Computed values

Mg<sub>2</sub>TiTaO<sub>6</sub> (No. 1) by r2SCAN+U -> ρ<sub>calc</sub> 5.73 g cm⁻³, formation energy ΔE<sub>cp</sub> relative to the most competing phases 30 meV atom⁻¹
CaAl<sub>2</sub>Si<sub>2</sub> (No. 164) by r²SCAN -> ρ<sub>calc</sub> 2.37 g cm⁻³, energy of cohesion 4.08 eV per atom, DOS at E<sub>F</sub> 0.092 per eV per atom
YIrH<sub>6</sub> (No. 154) by r²SCAN -> ρ<sub>calc</sub> 7.06 g cm⁻³, formation energy ΔE<sub>cp</sub> relative to the most competing phases -45 meV atom⁻¹, energy of cohesion 3.69 eV per atom
Ga4GeS4 (I-4) by r2SCAN+rVV10 -> ρ<sub>calc</sub> 4.06 g cm⁻³, formation energy ΔE<sub>cp</sub> relative to the most competing phases 29 meV atom⁻¹, energy of cohesion 3.83 eV per atom
Ca<sub>2</sub>Pd<sub>3</sub>Zn (No. 166) by r²SCAN -> ρ<sub>calc</sub> 6.90 g cm⁻³, formation energy ΔE<sub>cp</sub> relative to the most competing phases -36 meV atom⁻¹, energy of cohesion 3.72 eV per atom, DOS at E<sub>F</sub> 0.30 per eV per atom
BaScSnWO5N (Cm) by r²SCAN -> ρ<sub>calc</sub> 6.93 g cm⁻³, energy of cohesion 6.01 eV per atom
Y<sub>4</sub>Ta<sub>20</sub>Bi<sub>4</sub>Sb<sub>7</sub>O<sub>4</sub> (No. 10) by r2SCAN+rVV10 -> ρ<sub>calc</sub> 12.53 g cm⁻³, energy of cohesion 6.56 eV per atom, DOS at E<sub>F</sub> 0.391 per eV per atom
Ta<sub>3</sub>Bi (No. 129) by r2SCAN+rVV10 -> ρ<sub>calc</sub> 14.74 g cm⁻³, formation energy ΔE<sub>cp</sub> relative to the most competing phases 27 meV atom⁻¹, energy of cohesion 6.80 eV per atom, DOS at E<sub>F</sub> 0.73 per eV per atom